Simulation summary

D1a MoNi4, (101) surface, thickness t = 8.9 Å by r2SCAN+SOC -> density of states within about 0.2 eV of the Fermi energy 0.994 states/eV per atom
ZrAuAl2 in P4/mmm by r2SCAN+SOC -> density of states within about 0.4 eV of the Fermi energy 0.375 states/eV per atom
In6GaAs7 in R3m, Ge substituting for As (site 4 of 7), 4.76% Ge by r²SCAN -> unit-cell parameter a 4.276 Å, unit-cell edge length c 73.36 Å, average bond length at the dopant site (4 nearest neighbors) 2.549 Å, per-atom volume change ΔV/V_0 -0.128 %
D019 WIr3, Fe at the Ir position, on 1 of 18 sublattice sites by HSE06 -> substitution energy E_sub 0.44 eV
Y2IrSi2 in C2/m, Rh substituting for Ir, 1 in 6 by HSE06 -> density of states within about 0.4 eV of the Fermi energy 0.467 states/eV per atom
ordered HfAs0.5P0.5 in R3m, (11-20) surface, thickness t = 9.1 Å by r²SCAN -> nearest-neighbor distance averaged over all atoms 2.538 Å, extent of the slab's atomic coordinates along the surface normal 7.716 Å, minimum atomic pair distance r_min 2.427 Å
gold aluminum sulfide (AuAlS2) in P42/m, (101) surface, thickness t = 8.3 Å by HSE06 -> conduction band minimum below the vacuum level 3.30 eV
tantalum molybdenum nitride (TaMoN) in P4/nmm, Na at the Ta position, on 1 of 8 sublattice sites by r²SCAN -> density of states within about 0.4 eV of the Fermi energy 0.293 states/eV per atom
Nb5GaSn2 in C2/c, (010) surface, 10.6 Å film by HSE06 -> density of states within about 0.2 eV of the Fermi energy 0.663 states/eV per atom
intermetallic Fe3PdNi6 in P21/m, (100) surface, thickness t = 12.6 Å by PBEsol -> density of states within about 0.2 eV of the Fermi energy 1.008 states/eV per atom, spin polarization P close to the Fermi level -70.64 %, maximum local spin moment 2.962 μB
ZrPdIn5 in P4/mmm, Cu substituting for Pd, 1 in 4 by HSE06 -> density of states within about 0.4 eV of the Fermi energy 0.400 states/eV per atom
HfNAt in Pmmn, sheet, 1 layer by rVV10 -> calculated energy gap 1.27 eV
MgCdZn2Te4 in R3m, (11-20) surface, 8.8 Å film by PBEsol -> surface energy σ 0.29 J m⁻²
copper indium gallium telluride (Cu2InGaTe4) in I-42m, Zn at the Ga position, on 1 of 4 sublattice sites by HSE06 (remark: doubtful: it includes the strain energy of another functional's geometry) -> substitution energy E_sub 0.44 eV
Bi3SbO2S4 in Cm by DD-r2SCANH -> calculated energy gap 2.11 eV
Mg3PdAl3Ge2 in P-62m by PET-OMat-S (machine-learned potential) -> Hill shear modulus 32.26 GPa, E_VRH 84.42 GPa, single-crystal elastic constant C11 118.4 GPa, single-crystal elastic constant C12 58.14 GPa, single-crystal elastic constant C13 47.92 GPa, single-crystal elastic constant C33 116.4 GPa
lithium magnesium platinum antimonide (LiMgPtSb) in F-43m, (110) surface, thickness t = 9.1 Å by r²SCAN -> workfunction 2.48 eV
intermetallic Y4Al3Zn3 in Amm2 by r2SCAN+SOC (remark: doubtful: it includes the strain energy of another functional's geometry) -> formation enthalpy -0.48 eV/atom
intermetallic RuSn2 in I4/mcm, Fe at the Ru position, dopant: Fe, 25% by HISS -> density of states within about 0.4 eV of the Fermi energy 0.256 states/eV per atom, spin polarization P close to the Fermi level -12.28 %, total spin moment m_s of the cell 3.201 μB, maximum local spin moment 2.968 μB
intermetallic Y2Co2In in C2/c by r²SCAN -> B_0 57 GPa
CuO in P42/mmc, Ge substituting for O, 25% Ge by LDA -> density of states within about 0.4 eV of the Fermi energy 0.135 states/eV per atom
Sn2Ge3Se2Te3 in R3m, neutral Ge vacancy (site 3 of 3), 40-atom cell, from the pure elements by LDA (remark: doubtful: it includes the strain energy of another functional's geometry) -> formation energy E_f 0.52 eV
intermetallic ScAgCuAl in F-43m, neutral Al-site vacancy, 32-atom supercell, elemental reference states by vdW-DF-cx (remark: doubtful: it includes the strain energy of another functional's geometry) -> formation energy E_f 2.85 eV
In2S2Se in R-3m, 2D form, thickness of 2 layers by HSE06+D3 (remark: doubtful: the cells may differ in a second way, such as a distortion that only some of them made, so their differences needn't come from the stated change) -> nearest-neighbor distance averaged over all atoms 2.533 Å, vertical height h between the lowest and highest atoms 15.54 Å, average interlayer spacing 9.335 Å
intermetallic Au2GaSn2 in Cmc21, (010) surface, thickness t = 6.5 Å by r²SCAN -> surface energy σ 0.61 J m⁻²
Hf2Ta5C7 in R-3m, B substituting for C (site 4 of 4), 4.76% B by HSE06 -> density of states within about 0.4 eV of the Fermi energy 0.227 states/eV per atom
In2Al2AsSb3 in P1, (010) surface, thickness t = 6.6 Å by r2SCAN+SOC (remark: doubtful: it includes the strain energy of another functional's geometry) -> surface energy σ 0.57 J m⁻²
Al2SnWO8 in Cm, Sb substituting for Sn, 1 in 4 by DD-RSH-CAM (remark: doubtful) -> calculated largest eigenvalue gap in the neighborhood of the Fermi level 2.806 eV
MgY2Sc in P4/mmm, (110) surface, 12.4 Å film by PBEsol -> workfunction 3.11 eV
intermetallic Nb2CuAl3 in P63/mmc, (10-10) surface, thickness t = 13.3 Å by HISS (remark: doubtful: it includes the strain energy of another functional's geometry) -> surface energy σ 2.43 J m⁻²
intermetallic MgCd3Cu6Ga2 in P3m1 by HSE06 (remark: doubtful: it includes the strain energy of another functional's geometry) -> ΔE_mix vs. P63/mmc Mg2Cu3Ga and P63/mmc Cd2Cu3Ga -7.365 meV per atom
MgAl2GeN4 in I-42m by PBEsol+D3(BJ) (remark: doubtful) -> hole conductivity effective mass (directional harmonic mean) 0.700 m₀